orthorhombic VPd (No. 51), [100] axis strained uniaxially by -0.75% | HSE12 | computed band gap Eg 0.00 eV
BaAgSi3 (I4mm) | HISS+SOC | computed band gap Eg 0.00 eV
monoclinic BiTeBr (bismuth tellurobromide) (No. 11) | GW (G0W0@PBE) | computed band gap Eg 1.91 eV [measured: BiTeBr (P3m1): optical gap = 0.55 eV (E parallel to c)]
Au2Tl2I3Br5 (P1), +3% biaxial strain in the (001) plane | DD-r²SCANH | computed band gap Eg 1.48 eV
rhombohedral Rb₂InBiI₆ (No. 148), using the Cs₂InBiI₆ cell parameters | HSE06 hybrid DFT | computed band gap Eg 1.56 eV
monoclinic LiC₂N₂Br (No. 12) | GGA-PBEsol | computed band gap Eg 4.68 eV
orthorhombic HgP₂ (No. 33), [001] axis strained uniaxially by -0.75% | optB88-vdW | computed band gap Eg 1.25 eV
CuAgGeS2Te (Cm), -1.5% biaxial strain in the (010) plane | r²SCANh | computed band gap Eg 1.13 eV